| Crystal | System | Theory | Harmonic vibrational frequency (64-site supercell, single k-point) [cm⁻¹] |
|---|---|---|---|
| diamond cubic silicon | C_i–B_Si complex, charge 0, C2v symmetry, local vibrational mode: the 2nd highest of 4 | RPBE at r2SCAN's lattice | 794 |